Within transition-state theory on r2SCAN+rVV10 (no better than guessing on published processes), the initial uptake of tricarbonyl(trimethylenemethane)ruthenium after the inhibitor bis(dimethylamino)dimethylsilane (100 Pa; a full layer wherever it stays) on bare Ru(0001) versus amorphous Ta2O5 with 4.7 OH per nm² (precursor at 10 Pa) (remark: this method missed its lab check on sticking probabilities; first steps on ideal surfaces, not a film's selectivity; one patch of a glass that a learned potential made; the slab has a lower form; this approach missed its lab check on selectivity; uptake on Ru(0001) may be too high) is found to have a log10 of the ratio of the uptake rate on Ru(0001) to that on Ta₂O₅ at 150 °C of 13.2.